DFT results

compound, case, theory, remark, result
low-density a-InGaZnO4 (ρ = 4.75 g/cm³), hydroxyl's O at interstitial H (charge +1), r²SCAN with a full core hole, such values missed their lab check; a learned potential made the glass; some sites aren't minima in HSE06; some sites include a lasting rearrangement of the glass, "O K-edge XAS center-of-mass shift vs. the same atom with no defect (avg. of 33 sites) 0.88 eV; shift in the centre of gravity of the O K-edge absorption with respect to the same atom in the absence of the defect, minimum across 33 sites 0.52 eV; shift in the center of gravity of the O K-edge absorption spectrum relative to the same atom in the defect-free structure, highest value among 33 sites 1.36 eV; 1σ spread in the O K-edge centroid shift across 33 sites 0.22 eV; O K-edge absorption centroid shift relative to the same atom without the defect, averaged over the 4 sites coordinated by 1 Ga and 1 Zn 0.83 eV; per-atom defect-induced shift of the O K-edge centroid, averaged over the 4 O sites coordinated by 2 In 0.89 eV"
In-Zn-O in the amorphous phase (In:Zn at. ratio 5:1), hydroxyl's O at interstitial H (charge +1), r²SCAN with a full core hole, such values missed their lab check; a learned potential made the glass; some sites include a lasting rearrangement of the glass, "O K-edge XAS center-of-mass shift vs. the same atom with no defect (avg. of 28 sites) 1.03 eV; shift in the centre of gravity of the O K-edge absorption with respect to the same atom in the absence of the defect, minimum across 28 sites 0.57 eV; shift in the center of gravity of the O K-edge absorption spectrum relative to the same atom in the defect-free structure, highest value among 28 sites 1.42 eV; 1σ spread in the O K-edge centroid shift across 28 sites 0.22 eV; O K-edge absorption centroid shift relative to the same atom without the defect, averaged over the 6 sites coordinated by 2 In and 1 Zn 0.93 eV; per-atom defect-induced shift of the O K-edge centroid, averaged over the 17 O sites coordinated by 3 In 1.05 eV"